According to CAM-B3LYP, Br6 Cs2 Sr1 Zn1 [Fm$\bar{3}$m] has a computed E$_{gap}$ of 6.92 eV.

According to HSE06 hybrid DFT, Cd1 Pb2 Se1 Te2 [I$\bar{4}$m2] (on the lattice of CdHg2SeTe2) has a computed E$_{gap}$ of 0.66 eV.

According to rMS-RPBEl, Au1 Ca2 [Cmce] (+1% uniaxial strain along [100], other dimensions held) has a computed E$_{gap}$ of 0.00 eV.

According to HSE06 hybrid DFT, K2 Li1 Na1 Se4 Zn2 [C222] has a computed E$_{gap}$ of 2.46 eV.

According to HSE06 hybrid DFT, Ag1 Cu1 S6 Sc2 Sn2 [Cm] (-1% uniaxial strain along [100]) has a computed E$_{gap}$ of 1.41 eV.

According to HSE06 hybrid DFT, B6 Mg1 Ti2 [P6/mmm] (on the lattice of MgSc2B6) has a computed E$_{gap}$ of 0.00 eV.

According to GW (G₀W₀@r²SCAN), Ag2TaAsO6 [P-1] has a computed E$_{gap}$ of 3.57 eV.

According to HSEsol, Al1 As2 B3 P2 [P3m1] (-1% biaxial strain in the (0001) plane) has a computed E$_{gap}$ of 0.00 eV.

At the HSE06 hybrid DFT level, Cd1 Cl6 Rh1 Tl1 [P312] (+1% biaxial strain in the (10-10) plane) shows a computed E$_{gap}$ of 3.30 eV.

According to r²SCAN+rVV10, tetragonal silver gallium sulfide (+3% biaxial strain in the (110) plane) has a computed E$_{gap}$ of 1.37 eV. Experiment gives unstrained AgGaS2 (I-42d) a band gap of 2.62 eV (298 K).

At the DFT-LDA level, Al4 Nb1 Zr1 [F$\bar{4}$3m] shows a computed E$_{gap}$ of 0.00 eV.

At the DD-r²SCANH level, Sn6SiO8 [F-43m] shows a computed E$_{gap}$ of 2.73 eV.

According to HSE06 hybrid DFT, Ga1 Ir3 Y2 [R$\bar{3}$m] has a computed E$_{gap}$ of 0.00 eV.

According to MN15, Hg3 Mg1 S2 Te2 [Pm] (+1.6% biaxial strain in the (001) plane) has a computed E$_{gap}$ of 1.54 eV.

At the HISS level, Cu2 S4 Si1 Sr1 [I$\bar{4}$2m] (+3.6% biaxial strain in the (001) plane, other dimensions held) shows a computed E$_{gap}$ of 2.88 eV. In experiments on unstrained Cu2 S4 Si1 Sr1 (trigonal), the band gap is 3.4 eV.

At the HSE06 hybrid DFT level, Ga1 In3 S4 Te2 [Cm] shows a computed E$_{gap}$ of 0.45 eV.

According to r2SCAN meta-GGA, As1 O8 V1 Y2 [I$\bar{4}$m2] has a computed E$_{gap}$ of 3.80 eV.

At the r²SCAN+rVV10 level, Hf1 V4 Zr1 [F$\bar{4}$3m] (on the lattice of ZrV4W) shows a computed E$_{gap}$ of 0.00 eV.

At the HSE06 hybrid DFT level, Ag1 Cr4 Ni1 Se8 [F$\bar{4}$3m] (remark: doubtful) shows a computed E$_{gap}$ of 0.00 eV.

At the HSE06 hybrid DFT level, Ag8 Al1 [I4/mmm] (+3% biaxial strain in the (110) plane, other dimensions held) shows a computed E$_{gap}$ of 0.00 eV.

At the HISS level, Al3 N2 P1 [P3m1] (+4.5% shear strain between [0001] and [11-20]) (remark: doubtful) shows a computed E$_{gap}$ of 0.39 eV.

According to HSE06 hybrid DFT, Ag2 Ba1 S2 [I4$_{1}$/amd] has a computed E$_{gap}$ of 3.11 eV.

According to vdW-DF3-opt2, LiSb3O4Cl2 [Amm2] (+1% biaxial strain in the (100) plane) has a computed E$_{gap}$ of 1.96 eV.

At the PBEsol+DMFT level, Nb1 W7 [P4/mmm] shows a computed E$_{gap}$ of 0.00 eV.